Calculated properties

r2SCAN meta-GGA run on ZnAl₂P₂S (P3m1) finished: shear elastic modulus = 46 GPa, elastic modulus = 117 GPa
r2SCAN meta-GGA run on CaBiZnVO6 (P21), (102) surface finished: IP = 6.18 eV
HSE06 hybrid DFT run on Li₂CuPO₄ (Cmcm) finished: mean atomic volume = 10.5 Å^3/atom
r2SCAN meta-GGA run on Pd₃Pb₃Bi₄ (P4/m), slab: large (remark: +0.21 eV on another face) finished: E_ads(H) from r2SCAN = -0.10 eV
r2SCAN meta-GGA run on Hf13C8P3S3 (P3m1) finished: ρ = 10.61 g/cm^3, E_coh per atom = 7.29 eV/atom, DOS at the Fermi level = 0.281 per eV per atom
r2SCAN+U run on Na3Dy4Cu24AuO32 (Im-3) finished: ΔEf = -1.30 eV/atom
r2SCAN meta-GGA run on ordered In₀.₇₅Ga₀.₂₅N (I4̄2m) finished: ρ = 6.76 g/cm^3, ΔE vs. competing phases = 33 meV/atom, E_coh per atom = 3.84 eV/atom
r2SCAN meta-GGA run on emplectite BiCuS₂ finished: high-frequency dielectric constant ε∞ (r2SCAN) = 13.23
DFT (PBEsol) run on layered alpha-lithium metaaluminate, (101̄4)-oriented surface finished: surface energy γ = 1.06 J m⁻²
r2SCAN meta-GGA run on rock-salt BaS (Fm-3m) finished: ΔEf = -2.43 eV/atom [lab value: formation enthalpy = -442 kJ/mol, or -2.29 eV/atom (cubic)]
HSE06 hybrid DFT run on NaBaBi(BO₃)₂ (P1̄) finished: calculated lowest direct bandgap = 4.85 eV
r2SCAN meta-GGA run on Y6Pd16Al7 (Fm-3m), interstitial H finished: H–host binding energy for a single guest atom = 1.12 eV, volume change on inserting one H atom = -2.7 Å³, net spin moment change of the simulation cell after inserting one hydrogen atom = 0.00 μ_B
r2SCAN+rVV10 run on Zn₅Ga₁₀Se₁₂S₈ (I4̄) finished: ρ = 4.74 g/cm^3, ΔE vs. competing phases = 13 meV/atom, E_coh per atom = 3.54 eV/atom
r2SCAN, against HSE06's band edges run on MgBe₃Se₄ (P4̄m2), substitutional As on the Se site (AsSe) finished: donor transition level below the conduction band minimum = 3.18 eV, dopant acceptor ionization energy EA − EV = 1.51 eV, ionisation energy of the defect's deepest level with respect to the closer band edge = 1.51 eV
r2SCAN meta-GGA run on potassium tellurate(VI) (Pnma) finished: magnetization M = 0.00 μ_B/atom
r2SCAN+rVV10, against HSE06's band edges run on K₅In₄I₉ (I4/mmm), H in an interstitial position (Hᵢ) finished: EA − EV = 0.88 eV, ionisation energy of the defect's deepest level with respect to the closer band edge = 0.88 eV, E_f(H_i⁺, EF = E_VBM) = 1.50 eV
r2SCAN+U run on CuMn6O13 (P-1) finished: K0 = 83 GPa
r2SCAN meta-GGA run on Ac₅Sb₄F₃ (P1̄) finished: ΔEf = -2.47 eV/atom
HSE06 hybrid DFT run on Hf₃Sn₂S₈ (Pbam) finished: calculated lowest direct bandgap = 1.46 eV
DFT (PBEsol) run on CsTi₄Ta₆In₄ (P4/mmm) finished: mean atomic volume = 23.2 Å^3/atom
HSE06 hybrid DFT run on CeTh3Fe4Si4 (P4mm) finished: calculated band-gap energy = 0.00 eV
r2SCAN meta-GGA run on BaPt3P2 (C2/m) finished: shear elastic modulus = 31 GPa, elastic modulus = 86 GPa
the study of a defect in DD-RSH-CAM (with r2SCAN's lattice and size correction) run on AgCu2TaTe2S2 (P222), interstitial H finished: donor level below the CBM (DD-RSH-CAM) = 1.34 eV, defect acceptor ionization energy EA − EV from DD-RSH-CAM = 1.06 eV, min(ET − EV, EC − ET) for the deepest defect level in DD-RSH-CAM = 1.06 eV, formation energy of interstitial H⁺ with the Fermi level at the valence band maximum (DD-RSH-CAM, H₂ gas reference) = 1.24 eV
r2SCAN meta-GGA run on WCrSn (P4/nmm) finished: ΔEf = 0.26 eV/atom
r2SCAN meta-GGA run on YCo3GeB (P6/mmm), (10-12) surface finished: vacuum work function = 4.30 eV
r2SCAN+U run on Ca₁₄Ti₁₃H₂O₃₉ (Pm) finished: ρ = 3.81 g/cm^3, ΔE vs. competing phases = 30 meV/atom
r2SCAN meta-GGA run on TlZnBO₃ (P1̄) finished: ΔEf = -1.83 eV/atom
r2SCAN meta-GGA run on CaGdO₂ (R3̄m), (101̄4)-oriented surface finished: surface energy γ = 0.78 J m⁻²
r2SCAN meta-GGA run on Ti₂Re (P3̄m1) finished: ΔEf = -0.34 eV/atom
r2SCAN meta-GGA run on Bi4Al5Ir3O18 (P2), (102) surface (remark: may be polar) finished: surface energy γ = 1.15 J m⁻²
r2SCAN meta-GGA run on Cs₂K₂MgIn₂As₄ (Pccm) finished: ρ = 4.01 g/cm^3, ΔE vs. competing phases = 19 meV/atom, E_coh per atom = 2.57 eV/atom
HSE06 hybrid DFT run on indium orthophosphate (Pmn2₁) finished: calculated band-gap energy = 4.87 eV [lab value: InPO4 (orthorhombic, Cmcm): band gap = 4.5 eV]